Computed values

hexagonal YZrZn$_{6}$ (No. 187) was studied in r2SCAN+D3(BJ)-ATM, where its density of states within about 0.2 eV of the Fermi energy equals 0.411 states/eV per atom.

B2 RuAl was studied in HSE06, where its density of states within about 0.2 eV of the Fermi energy equals 0.627 states/eV per atom and its average v$_{F}$ equals 6.757 10⁵ m/s.

hexagonal Zr$_{2}$N$_{2}$Te (No. 194) was studied in rev-vdW-DF2, where its density of states within about 0.2 eV of the Fermi energy equals 0.116 states/eV per atom.

Within HSE06, cubic FeCoAl$_{2}$ (No. 225) (P = 10 GPa) is found to have a density of states within about 0.2 eV of the Fermi energy of 0.243 states/eV per atom and an average v$_{F}$ of 8.009 10⁵ m/s.

TiNi6In (P4/mmm) was studied in BEEF-vdW, where its density of states within about 0.2 eV of the Fermi energy equals 0.868 states/eV per atom.

rhombohedral ordered NbGa$_{0.5}$Al$_{1.5}$ (No. 166) (P = 3 GPa) was studied in r²SCAN, where its density of states within about 0.2 eV of the Fermi energy equals 0.531 states/eV per atom.

tetragonal SnGe$_{4}$C (No. 119) ((001) biaxial strain, ε = +0.75%) was studied in PBEsol+SOC (remark: doubtful: the average over energy may be far from the value at the Fermi level itself, and can even change the other way), where its density of states within about 0.2 eV of the Fermi energy equals 0.208 states/eV per atom.

tetragonal ordered AgGe$_{0.5}$Sn$_{0.5}$ (No. 123) was studied in r²SCAN, where its density of states within about 0.2 eV of the Fermi energy equals 0.343 states/eV per atom, its direction-averaged Drude plasma frequency equals 8.339 eV, its ab-plane unscreened plasma frequency equals 8.754 eV, its c-axis Drude plasma frequency equals 7.439 eV, its bulk resistivity × MFP, directional mean equals 9.279 10⁻¹⁶ Ω m² and its basal-plane ρλ equals 8.393 10⁻¹⁶ Ω m².

Mg2AuAg (P4/mmm) was studied in OFR2, where its density of states within about 0.2 eV of the Fermi energy equals 0.277 states/eV per atom, its average v$_{F}$ equals 11.87 10⁵ m/s and its energy per atom referenced to the Fm$\bar{3}$m structure equals 13.34 meV/atom.

Within HSE06, hexagonal Ti$_{2}$AgPtGa$_{2}$ (No. 187) is found to have a density of states within about 0.2 eV of the Fermi energy of 0.540 states/eV per atom.

cubic Ag$_{3}$Ga (No. 221) (biaxially strained by +1.6% in the (111) plane, cell otherwise fixed) was studied in GGA-PBEsol, where its density of states within about 0.2 eV of the Fermi energy equals 0.319 states/eV per atom, its average v$_{F}$ equals 11.19 10⁵ m/s, its E$_{strained}$ − E$_{unstrained}$ equals 6.402 meV/atom and its mean in-plane stress (negative in compression) equals 3.595 GPa.

rhombohedral Mo$_{2}$CGe (No. 160) (at the lattice parameters of V$_{2}$CGe) was studied in HSE06, where its density of states within about 0.2 eV of the Fermi energy equals 0.423 states/eV per atom and its average v$_{F}$ equals 6.112 10⁵ m/s.

Within LDA, monoclinic Ta$_{4}$NbW (No. 12) ((010) biaxial strain, ε = +1.6%) is found to have a density of states within about 0.2 eV of the Fermi energy of 1.196 states/eV per atom.

Mo2BP (P63/mmc) was studied in HSE06, where its density of states within about 0.2 eV of the Fermi energy equals 0.435 states/eV per atom, its G$_{Hill}$ equals 143.5 GPa, its Young's modulus (Voigt–Reuss–Hill average) equals 364.6 GPa, its elastic stiffness c11 equals 395.0 GPa, its elastic stiffness c12 equals 146.7 GPa and its elastic stiffness c13 equals 224.8 GPa.

L12-ordered Au$_{3}$Cu was studied in r²SCAN (remark: doubtful), where its density of states within about 0.2 eV of the Fermi energy equals 0.319 states/eV per atom.

tetragonal Ti$_{4}$TaCu$_{3}$ (No. 123) was studied in LDA, where its density of states within about 0.2 eV of the Fermi energy equals 1.262 states/eV per atom.

Within GGA-PBEsol, TaReSi (P-62m) is found to have a density of states within about 0.2 eV of the Fermi energy of 0.664 states/eV per atom.

Within rev-vdW-DF2, tetragonal ZrAl$_{2}$Ge (No. 139) is found to have a density of states within about 0.2 eV of the Fermi energy of 0.426 states/eV per atom and an average v$_{F}$ of 4.906 10⁵ m/s.

Within r²SCAN, orthorhombic Sr$_{2}$AgAuPd$_{2}$Si$_{4}$ (No. 21) is found to have a density of states within about 0.2 eV of the Fermi energy of 0.382 states/eV per atom.

Within WC, orthorhombic AlCoMoNi (No. 47) is found to have a density of states within about 0.2 eV of the Fermi energy of 1.180 states/eV per atom, an average v$_{F}$ of 2.431 10⁵ m/s, a spin polarization around the Fermi energy of 16.28 % and a highest spin moment of any atom of 0.752 μ_B.

Within HSE06, Cu3Au-type Ni$_{3}$Mn is found to have a density of states within about 0.2 eV of the Fermi energy of 0.270 states/eV per atom, a spin polarization around the Fermi energy of -41.36 % and a highest spin moment of any atom of 3.949 μ_B. As measured, it has an ordered moment of 3.18 μB (Cu3Au type, ordered, for Mn, 298 K, neutron diffraction).

trigonal Ni$_{2}$Cd$_{3}$ (No. 164) was studied in MS-B86bl, where its density of states within about 0.2 eV of the Fermi energy equals 0.587 states/eV per atom.

triclinic AgPbF$_{6}$ (No. 2) was studied in GGA-PBEsol, where its density of states within about 0.2 eV of the Fermi energy equals 0.495 states/eV per atom.

Within HISS, rhombohedral Ba$_{2}$Rh$_{2}$Zn (No. 166) (remark: doubtful) is found to have a density of states within about 0.2 eV of the Fermi energy of 0.413 states/eV per atom.

tetragonal CeFeGe$_{3}$ (No. 107) (uniaxially strained by -1% along [001]) was studied in LDA (remark: doubtful: the average over energy may be far from the value at the Fermi level itself, and can even change the other way), where its density of states within about 0.2 eV of the Fermi energy equals 1.206 states/eV per atom.

Within HSEsol, orthorhombic YNiB$_{2}$ (No. 38) (+2.25% [100] uniaxial strain, lateral dimensions fixed) is found to have a density of states within about 0.2 eV of the Fermi energy of 0.342 states/eV per atom, an average v$_{F}$ of 4.026 10⁵ m/s, an E$_{strained}$ − E$_{unstrained}$ of 4.317 meV/atom and a tension-positive uniaxial stress of 4.493 GPa.

orthorhombic ReRh$_{2}$ (No. 63) was studied in LDA, where its density of states within about 0.2 eV of the Fermi energy equals 0.642 states/eV per atom.

Ir7Cu (Fm-3m) was studied in WC (remark: doubtful), where its density of states within about 0.2 eV of the Fermi energy equals 1.352 states/eV per atom.

V4InSiC2 (P-6m2) (on the lattice of V4InGaC2) was studied in r2SCAN+D3(BJ)-ATM, where its density of states within about 0.2 eV of the Fermi energy equals 0.601 states/eV per atom.

Within rev-vdW-DF2, monoclinic Ba$_{2}$N$_{2}$Te (No. 12) is found to have a density of states within about 0.2 eV of the Fermi energy of 0.481 states/eV per atom.

Within r²SCAN, cubic Mg$_{2}$Sc$_{6}$C (No. 225) (at the lattice parameters of Mg$_{2}$Sc$_{6}$O) is found to have a density of states within about 0.2 eV of the Fermi energy of 1.005 states/eV per atom.

Within GGA-PBEsol, HfFe4Pd (F-43m) is found to have a density of states within about 0.2 eV of the Fermi energy of 0.972 states/eV per atom, a spin polarization around the Fermi energy of -18.71 %, a G$_{Hill}$ of 100.9 GPa, a Young's modulus (Voigt–Reuss–Hill average) of 258.3 GPa, an elastic stiffness c11 of 304.5 GPa and an elastic stiffness c12 of 141.3 GPa.